Calculated properties

At the r²SCAN+rVV10 level, MoO2Cl2 adsorbed on a full inhibitor layer of (dimethylamino)trimethylsilane (bound by SiMe3(NMe2) → SiC3H9* + C2H6N*; 1.1 per nm²), less one molecule per cell, on Mo(110) with a (2×1) array of threefold-coordinated O adatoms at a coverage of 0.5 ML (cell footprint 1.82 nm²) shows a d(O_ads–Mo_surf), shortest of 2.05 Å, a d(Mo_ads–O_surf), shortest of 2.04 Å, a z-position of the precursor Mo relative to the top heavy atom of the undisturbed layer of -1.1 Å and a net Bader charge of the adsorbed molecule of -0.74 e.